DFT results

KYP2O7 in P21/c | r2SCAN+rVV10 | shear modulus: 22 GPa | Young's modulus: 55 GPa
monoclinic AgLi2SiO4 in #7 | r2SCAN | shear modulus: 32 GPa | Young's modulus: 83 GPa
monoclinic Sr4Sb2O9 in #14 | r2SCAN | shear modulus: 53 GPa | Young's modulus: 136 GPa
trigonal ZrGaSc2CaN5 in #156 | r2SCAN | shear modulus: 123 GPa | Young's modulus: 302 GPa
Ti9N in Cmmm | r2SCAN | shear modulus: 75 GPa | Young's modulus: 186 GPa
full-Heusler GaMnCo2 | r2SCAN | shear modulus: 103 GPa | Young's modulus: 261 GPa
tetragonal Fe2BaP4 in #139 | r2SCAN | shear modulus: 64 GPa | Young's modulus: 143 GPa
CuNiF7 in Imma | r2SCAN | shear modulus: 33 GPa | Young's modulus: 79 GPa
cubic Ru3TaB in #221 | r2SCAN | shear modulus: 190 GPa | Young's modulus: 470 GPa
monoclinic FeCaAs2 in #11 | PBEsol | shear modulus: 46 GPa | Young's modulus: 112 GPa
YRu3Te3O18 in R32 | r2SCAN | shear modulus: 38 GPa | Young's modulus: 99 GPa
monoclinic CrFeO3 in #12 | r2SCAN+U | shear modulus: 62 GPa | Young's modulus: 165 GPa
tetragonal Cu2Nd2SrO6 in #139 | r2SCAN | shear modulus: 70 GPa | Young's modulus: 180 GPa
HoCr2O5 in Cmcm | r2SCAN+U | shear modulus: 63 GPa | Young's modulus: 167 GPa
orthorhombic barium dicarbide (BaC2) in #63 | r2SCAN | shear modulus: 37 GPa | Young's modulus: 96 GPa
K2InGaO4 in I-4 | r2SCAN | shear modulus: 20.8 GPa | Young's modulus: 55.5 GPa